Simulation summary

| formula | space group | system | method | remark | result |
|---|---|---|---|---|---|
| Ge–O bond cleavage in GeF₃-OGe(OH)₃ (a cluster model of GeO₂) by HF together with H₃O⁺ in aqueous solution | - | 3 further explicit waters, etchant at 1 mol/L, its parts already together, associative path | ωB97M-V/SMD//B3LYP-D4 | this method missed its lab check | Gibbs energy of the reactant complex relative to the separated reactants (25 °C) 31.9 kJ/mol; Gibbs energy of the first intermediate relative to the separated reactants (adduct, 25 °C) -4.6 kJ/mol; Gibbs energy of the second transition state relative to the separated reactants (Ge-F forms and H transfer, 25 °C) 16.7 kJ/mol; Gibbs energy of the second intermediate relative to the separated reactants (adduct, 25 °C) -40.4 kJ/mol; Gibbs energy of the third intermediate relative to the separated reactants (adduct, 25 °C) -38.5 kJ/mol; Gibbs energy of the fourth transition state relative to the separated reactants (Ge-O breaks and H transfer, 25 °C) 0.2 kJ/mol |
| a free-standing (010) film of 2 cation layers cut from non-polar orthorhombic (Pbcn) Hf0.5Zr0.5O2 | - | indexed on a 4.9 × 5.7 × 5.2 Å cell, Hf and Zr in alternate planes, bare | PBEsol on r2SCAN+rVV10 geometries | not checked against measurements; it may have no barrier to the lower form; only metastable | surface energy (mean of both faces) 2.32 J/m²; energy relative to the bulk monoclinic (P21/c) phase 2009.8 meV per cation; magnitude of the difference between its faces' vacuum levels 0.25 eV |
| gas-phase dissociative electron attachment e⁻ + MgCl(SMe) → MgCl⁻ + SMe | - | - | r2SCAN-D4//ωB97X-D3(BJ) | not checked against measurements | thermochemical threshold energy at 0 K 1.63 eV |
| B2 RuAl | Pm-3m | Ag on Ru's site | DFT (PBEsol) | not checked against measurements | change in formation energy at a hydrostatic volume change of -1.5% 68 meV; change in formation energy at a hydrostatic volume change of +1.5% -69 meV; change in formation energy at -2% biaxial strain in the (001) plane 100 meV; change in formation energy at +2% biaxial strain in the (001) plane -87 meV; change in formation energy at -1% strain under uniaxial stress along [100] 17 meV; change in formation energy at +1% strain under uniaxial stress along [100] -16 meV |
| gaseous C6F12O⁻ | - | doublet, anion of: perfluoro(2-methyl-3-pentanone) | ωB97X-D3(BJ) | - | shortest C-F bond length 1.337 Å; longest C-F bond length 1.409 Å; shortest C-C bond length 1.477 Å; longest C-C bond length 1.564 Å; C-O bond length 1.286 Å |
| Si-terminated bare CoSi₂(111) surface (outermost trilayer Si-Co-Si) | - | surface Co atom (bonded to 7 Si, and to Si of the adsorbate; 0.5 Å below the adsorbate-free surface's top heavy atom) beside reacted SiH3(NMe2) (split into C2H8NSi (on Co and Si) and H (on Co and Si)), coverage 0.91 per nm² | PBEsol ΔSCF on r2SCAN+rVV10 geometries | its lab check passed, but had no case like this; other products may be lower | core-level Co 2p3/2 binding-energy shift (relative to the substrate's own line) 0.19 eV |
| 3C-SiC | F-43m | Sn on C's site, neutral, 1e20 defects/cm³ | HSE06 (partly with r2SCAN force constants) + T-matrix and Boltzmann transport | the same calculation in r2SCAN missed its lab check | mean phonon-defect scattering rate from the force-constant change alone (2 THz) 0.11 ns⁻¹; mean phonon-defect scattering rate from the force-constant change alone (3 THz) 0.63 ns⁻¹; mean phonon-defect scattering rate from the force-constant change alone (4 THz) 2.5 ns⁻¹; mean phonon-defect scattering rate from the force-constant change alone (6 THz) 28 ns⁻¹; mean phonon-defect scattering rate from the force-constant change alone (8 THz) 210 ns⁻¹; mean phonon-defect scattering rate from the force-constant change alone (12 THz) 110 ns⁻¹ |
| amorphous Al2O3 with 7.2 OH per nm² | - | reaction MoF6 → MoF5* + F* at a full inhibitor layer of ethanol (bound by EtOH + OH* → C2H5O* + H2O; 5.4 per nm²), 1.11 nm² cell | optB88-vdW//r2SCAN+rVV10 | not checked against measurements; one patch of a glass that a learned potential made; the slab has a lower form | transition-state energy (relative to the separated reactants) 0.25 eV; activation barrier (from the adsorbed state) 0.86 eV; shift of the transition-state energy by the inhibitor (inhibited less uninhibited surface, each at its best site) 1.88 eV; reaction energy (from the separated reactants to the adsorbed products) -0.16 eV |